r²SCAN+rVV10 with HSE06 band edges predicts that Cu(111) on B2O3(01−11) (trigonal boria structure) has a Φ_Bn of 3.01 eV. r²SCAN+rVV10 with HSE06 band edges gives the corundum-type alumina(11−20)/aluminum(001) interface a Φ_Bn of 2.58 eV. Experimentally, Al on Al2O3 has a Schottky barrier for electrons of 1.92 eV (film, higher-barrier interface of thin Al-Al2O3-Al sandwich, corrected for Schottky lowering, internal photoemission). r²SCAN+rVV10 with HSE06 band edges predicts that LiGa(110) [Fd-3m] on scandium(III) telluride (001) [Fddd] (remark: this method failed a lab check: a barrier's change between two metals on one substrate) has a Φ_Bn of 0.170 eV and a Φ_Bp of 0.158 eV. r²SCAN+rVV10 with HSE06 band edges predicts that Fm-3m Au(110) on Pnma BaCu2S2(101) (remark: this method failed a lab check: a barrier's change between two metals on one substrate) has a Φ_Bn of 1.39 eV and a Φ_Bp of 0.638 eV. r²SCAN+rVV10 with HSE06 band edges gives rhodium(111) [Fm-3m] on silicon triboride (110) [Imma] (remark: this method failed a lab check: a barrier's change between two metals on one substrate) a Φ_Bn of 0.900 eV and a Φ_Bp of 1.29 eV. r²SCAN+rVV10 with HSE06 band edges predicts that 1L palladium disulfide/1T-TaSe2 (remark: this method failed a lab check: a barrier's change between two contacts, against spectra) has a Φ_Bn of 1.07 eV and a Φ_Bp of 1.17 eV. r²SCAN with hybrid band edges predicts that Hf0.8Ba0.2O1.1N0.47/gallium nitride (remark: a learned potential made the glass; this method failed a lab check: barrier for electrons) has a conduction band discontinuity (Hf0.8Ba0.2O1.1N0.47 relative to GaN) of 1.52 eV. r²SCAN+rVV10 with HSE06 band edges predicts that 1L arsenene/tantalum disulfide (remark: this method failed a lab check: a barrier's change between two contacts, against spectra) has a Φ_Bn of 1.94 eV and a Φ_Bp of 0.169 eV. r²SCAN+rVV10 with HSE06 band edges predicts that silver(100) [Fm-3m] on Nb2Se9(001) [P-1] (remark: this method failed a lab check: a barrier's change between two metals on one substrate) has a Φ_Bn of 0.944 eV and a Φ_Bp of 0.544 eV. r²SCAN+rVV10 with HSE06 band edges predicts that the rutile-type silica(100)/CuPd(110) interface has a Φ_Bn of 2.51 eV. r²SCAN+rVV10 with HSE06 band edges predicts that Ta2Se(001) [P4/nmm] on lanthanum oxytelluride (101) [I4/mmm] (remark: this method failed a lab check: a barrier's change between two metals on one substrate) has a Φ_Bn of 2.49 eV and a Φ_Bp of 0.128 eV. r²SCAN with HSE06 band edges predicts that Pt2Ge on BeTe(110) (remark: this method failed a lab check: a barrier's change between two contacts on one III–V crystal; this method failed a lab check: a barrier's change between two nitrides or other such compounds on Si or Ge) has a Φ_Bn of 1.75 eV and a Φ_Bp of 0.659 eV.